crystal  symmetry  case  theory  remark  result  measured
Hf7TiC8  R-3m  -  r2SCAN  -  density of states within about 0.4 eV of the Fermi level 0.129 states/eV per atom  -
manganese tetraborate  Cmcm  Si replacing B (SiB) (site 1 of 2), 1 in every 16 substituted  r2SCAN  -  net spin moment of the cell 19 μB; largest spin moment on one atom 4.376 μB  -
Ac4CuAg3O4SeS3  Cm  -  r2SCAN  -  formation energy -2.24 eV per atom  -
La3Ag2NiGa3  P-62m  -  HSE06  -  volume 22.7 Å³ per atom  -
Pb5CdS6  P-3m1  (10-10) surface, 3.6 Å film  MS-PBEl  -  ionization energy 4.51 eV  -
nickel pyrovanadate  C2/m  N replacing O (N_{O}) (2-fold site), 1 in every 21 substituted  HSE06  -  calculated widest gap near the Fermi level 1.780 eV; calculated gap between filled and empty levels 0.000 eV; net spin moment of the cell 11 μB; largest spin moment on one atom 1.737 μB  -
L21 ScNi2Al  -  Cu replacing Ni (CuNi), 1 in every 16 substituted  PBEsol  -  density of states within about 0.4 eV of the Fermi level 0.611 states/eV per atom  -
Mg3CdHf4Bi4  Amm2  -  PBEsol  -  volume 23.7 Å³ per atom  -
tetragonal thallium monosulfide  I4/mcm  Cd replacing Tl (CdTl) (4-fold site), 1 in every 16 substituted  AM05  -  calculated widest gap near the Fermi level 0.428 eV; calculated gap between filled and empty levels 0.000 eV  undoped TlS (I4/mcm): band gap = 0.9 eV
Nb2Co2GaBi  I-42d  neutral antisite Nb on the Ga sublattice (NbGa), pure-element reservoirs, 24-atom supercell  MACE-MPA-0+D3(BJ) (machine-learned potential)  -  formation energy 2.24 eV  -
Hf4S7Se  Cm  sheet, 1 layer  HSE06+D3(BJ)  doubtful  electron effective mass 0.43 electron masses  -
SrCo6S8  R-3  -  LDA  doubtful: the average over energy may be far from the value at the Fermi level itself, and can even change the other way  density of states within about 0.4 eV of the Fermi level 0.653 states/eV per atom  -